Computed values

formula  symmetry  functional  remark  total magnetic moment per atom [μ_B/atom]
monoclinic Sr₂Ba₄C₉  No. 12  r²SCAN+rVV10  -  0.00
triclinic Zn₃B₂O₆  No. 2  HSE06  -  0.00
Th4TiN5  Immm  r2SCAN  -  0.00
monoclinic ULa₇Tl₁₆Cl₄₀  No. 8  r²SCAN+rVV10  the magnetic order is undecided  0.05
monoclinic Cu₆Al₇GeO₁₆H  No. 6  r²SCAN+U+rVV10  -  0.00
cubic Pd₃Th₃Sb₄  No. 220  r2SCAN  -  0.00
tetragonal ZrTe₂O₆  No. 92  r2SCAN  -  0.00
tetragonal WY₂N₂  No. 129  r2SCAN  -  0.00
orthorhombic Sn₂Cu₂Ir₃Hf₃Sc₂Sb₃  No. 44  r2SCAN  -  0.00
ScMgTi2Al3  P-6m2  r2SCAN  -  0.00
cubic ordered Na₀.₅Li₁.₅O  No. 206  r2SCAN  -  0.00
tetragonal Ta₇C₆  No. 139  r2SCAN  -  0.00